Calculated properties

With ωB97M-V//r2SCAN+rVV10, we obtain for the reaction Hf* + 4 F* + 2 HNMe2(g) → Hf vacancy + HfF2(NMe2)2(g) + 2 HF(g) at a top Hf atom (originally bonded to 6 F) on HfOF₂ in amorphous form (1.39 nm² supercell) (remark: r2SCAN+rVV10 missed its lab check on which materials etch; one site of one small amorphous model) an overall reaction energy per atom removed of 5.31 eV.

Calculations on the reaction Cu* + Cl* + SMe2(g) → Cu vacancy + CuCl(SMe2)(g) at a top Cu atom (originally bonded to 3 Cl) on CuCl(110) (1.60 nm² supercell) with r2SCAN+rVV10 (remark: not checked against measurements; the whole slab distorted, so it may not be the real surface) yield an overall reaction energy per atom removed of 0.90 eV.

Calculations on the reaction Sn* + 4 F* + 4 H2O(g) → Sn vacancy + Sn(OH)4(g) + 4 HF(g) at a top Sn atom (originally bonded to 6 F) on SnF4(001) (1.65 nm² cell) with ωB97M-V//r2SCAN+rVV10 (remark: r2SCAN+rVV10 missed its lab check on which materials etch) yield an overall reaction energy per atom removed of 5.34 eV.

Calculations on the etch reaction LaCl3(s) + NMe3(g) → LaCl3(NMe3)(g) of crystalline LaCl₃ (P63/m) with rev-vdW-DF2//r2SCAN+rVV10 (remark: only r2SCAN+rVV10 has a lab check's verdict) yield an overall reaction energy per atom removed of 1.79 eV.

With HSE06-D3(BJ)//r2SCAN+rVV10, we obtain for the reaction Al* + 3 F* + 2 NH3(g) → AlF(NH2)2(g) + 2 HF(g) at the added Al atom (originally bonded to 5 F) on (011̄2) face of α-AlF₃ after addition of one AlF₃ formula unit (1.92 nm² supercell) (remark: r2SCAN+rVV10 missed its lab check on which materials etch) an overall reaction energy per atom removed of 4.95 eV.

Calculations on the reaction Y* + 3 F* + 3 HNMe2(g) → Y vacancy + Y(NMe2)3(g) + 3 HF(g) at a top Y atom (originally bonded to 3 O and 3 F) on fluorinated Y₂O₃(111) surface of the bixbyite phase at a F coverage of 3.1 nm⁻² (1.94 nm² supercell) with HSE06-D3(BJ)//r2SCAN+rVV10 (remark: r2SCAN+rVV10 missed its lab check on which materials etch) yield an overall reaction energy per atom removed of 12.73 eV.

Calculations on the reaction La* + 3 F* + 2 Htfac(g) → La vacancy + LaF(tfac)2(g) + 2 HF(g) (tfac = trifluoroacetylacetonate) at a top La atom (originally bonded to 9 F) on LaF3(0001) (1.33 nm² cell) with HSE06-D3(BJ)//r2SCAN+rVV10 (remark: r2SCAN+rVV10 missed its lab check on which materials etch) yield an overall reaction energy per atom removed of 5.03 eV.

Calculations on the etch reaction PbF2(s) + NH3(g) → PbF2(NH3)(g) of crystalline PbF₂ (Fm-3m) with r2SCAN+rVV10 yield an overall reaction energy per atom removed of 1.59 eV.

Calculations on the reaction Ti* + 4 F* + 2 H(Me2amd)(g) → Ti vacancy + TiF2(Me2amd)2(g) + 2 HF(g) (Me2amd = N,N'-dimethylacetamidinate) at a top Ti atom (originally bonded to 4 O and 2 F) on fluorinated anatase TiO₂(101) at an F density of 10.3 per nm² (1.16 nm² supercell) with ωB97M-V//r2SCAN+rVV10 (remark: r2SCAN+rVV10 missed its lab check on which materials etch) yield an overall reaction energy per atom removed of 4.51 eV.

Calculations on the reaction Sn* + 4 F* + 2 Hdmae(g) → Sn vacancy + SnF2(dmae)2(g) + 2 HF(g) (dmae = 2-dimethylaminoethoxide) at a top Sn atom (originally bonded to 5 O and 1 F) on fluorinated rutile SnO2(110), with 9.3 F per nm² (1.29 nm² cell) with r2SCAN+rVV10 (remark: this method missed its lab check on which materials etch; sensitive to the slab's thickness) yield an overall reaction energy per atom removed of 4.61 eV.

Calculations on the reaction Hf* + 4 F* + 3 SiH4(g) → Hf vacancy + HfH3F(g) + 3 SiH3F(g) at a top Hf atom (originally bonded to 6 F) on HfF₄(1̄11) (1.78 nm² supercell) with RPBE//r2SCAN+rVV10 (remark: r2SCAN+rVV10 missed its lab check on which materials etch) yield an overall reaction energy per atom removed of 4.72 eV.

With HSE06-D3(BJ)//r2SCAN+rVV10, we obtain for the etch reaction CoCl2(s) + 2 H2O(g) → Co(OH)2(g) + 2 HCl(g) of bulk CoCl2 (R-3m) (remark: only r2SCAN+rVV10 has a lab check's verdict) an overall reaction energy per atom removed of 4.15 eV.

Calculations on the reaction Zr* + 4 F* + 3 CF3COOH(g) → Zr vacancy + ZrF(CF3COO)3(g) + 3 HF(g) at a top Zr atom (originally bonded to 6 F; already out on the surface, 6.4 Å from its lattice site) on fluorinated m-ZrO₂(1̄11) with 18.0 F/nm² (for a reconstructed variant of the surface, lateral cell area 1.33 nm²) with ωB97M-V//r2SCAN+rVV10 (remark: r2SCAN+rVV10 missed its lab check on which materials etch; the surface has many rebuilt forms, and lower ones may exist; the surface is metastable, as it has a lower form) yield an overall reaction energy per atom removed of 3.06 eV.

With ωB97M-V//r2SCAN+rVV10, we obtain for the reaction Zr* + 4 F* + NH3(g) → Zr vacancy + ZrF4(NH3)(g) at a top Zr atom (originally bonded to 6 F) on ZrF₄ in amorphous form (1.39 nm² supercell) (remark: not checked against measurements; one site of one small amorphous model) an overall reaction energy per atom removed of 1.93 eV.

With ωB97M-V//r2SCAN+rVV10, we obtain for the reaction Sc* + 3 F* + en(g) → Sc vacancy + ScF3(en)(g) (en = ethylenediamine) at a top Sc atom (originally bonded to 5 F) on ScF₃(100) slab at its fivefold-coordinated site (1.62 nm² supercell) (remark: not checked against measurements; includes a rearrangement of the surface; the vacancy's form may be peculiar to r2SCAN+rVV10) an overall reaction energy per atom removed of 3.28 eV.

Calculations on the reaction Zn* + 2 F* + 2 Hhfac(g) → Zn vacancy + Zn(hfac)2(g) + 2 HF(g) at a top Zn atom (originally bonded to 5 F) on ZnF₂(101) (1.32 nm² supercell) with r2SCAN+rVV10 (remark: this method missed its lab check on which materials etch; a structure isn't fully relaxed) yield an overall reaction energy per atom removed of 2.39 eV.

With HSE06-D3(BJ)//r2SCAN+rVV10, we obtain for the reaction Ni* + 2 F* + CH3OH(g) → Ni vacancy + NiF(OCH3)(g) + HF(g) at a top Ni atom (originally bonded to 5 F) on NiF₂(110) (1.20 nm² supercell) (remark: r2SCAN+rVV10 missed its lab check on which materials etch) an overall reaction energy per atom removed of 5.25 eV.

With rev-vdW-DF2//r2SCAN+rVV10, we obtain for the reaction Fe* + Hhfac(g) → Fe(hfac)(g) + 0.5 H2(g) at the added Fe atom (originally bonded to 4 Fe) on Fe(110) (one adatom) (1.44 nm² supercell) (remark: not checked against measurements; another spin state is close in energy) an overall reaction energy per atom removed of 2.02 eV.

With HSE06-D3(BJ)//r2SCAN+rVV10, we obtain for the reaction Ga* + 3 F* + 2 HNMe2(g) → GaF(NMe2)2(g) + 2 HF(g) at the added Ga atom (originally bonded to 6 F) on GaF3(01-12) with one added GaF3 unit (2.01 nm² cell) (remark: r2SCAN+rVV10 missed its lab check on which materials etch) an overall reaction energy per atom removed of 3.16 eV.

Calculations on the reaction Zn* + 2 Cl* + H2O(g) → Zn vacancy + ZnCl(OH)(g) + HCl(g) at a top Zn atom (originally bonded to 4 Cl) on ZnCl₂(100) (δ polymorph) (1.82 nm² supercell) with rev-vdW-DF2//r2SCAN+rVV10 (remark: r2SCAN+rVV10 missed its lab check on which materials etch) yield an overall reaction energy per atom removed of 3.11 eV.

With r2SCAN+rVV10, we obtain for the reaction Al* + 3 F* + CH4(g) → Al vacancy + AlF2(CH3)(g) + HF(g) at a top Al atom (originally bonded to 3 F and 3 O) on fluorinated α-Al₂O₃ (0001) surface with an F coverage of 10.2 nm⁻² (for a reconstructed variant of the surface, lateral cell area 1.37 nm²) (remark: this method missed its lab check on which materials etch; the surface has many rebuilt forms, and lower ones may exist) an overall reaction energy per atom removed of 6.57 eV.

Calculations on the etch reaction CaF2(s) + TMEDA(g) → CaF2(TMEDA)(g) (TMEDA = tetramethylethylenediamine) of crystalline CaF₂ (Fm-3m) with HSE06-D3(BJ)//r2SCAN+rVV10 (remark: only r2SCAN+rVV10 has a lab check's verdict) yield an overall reaction energy per atom removed of 2.83 eV.

With r2SCAN+rVV10, we obtain for the reaction Y* + 3 F* + 2 SiCl4(g) → YFCl2(g) + 2 SiFCl3(g) at the added Y atom (originally bonded to 6 F) on YF3(010) with one added YF3 unit (1.66 nm² cell) (remark: this method missed its lab check on which materials etch) an overall reaction energy per atom removed of 2.45 eV.

Calculations on the reaction Cu* + 2 Cl* + SMe2(g) → Cu vacancy + CuCl2(SMe2)(g) at a top Cu atom (originally bonded to 4 Cl) on CuCl₂(001) (1.67 nm² supercell) with r2SCAN+rVV10 (remark: not checked against measurements; a lower magnetic state may exist) yield an overall reaction energy per atom removed of 2.15 eV.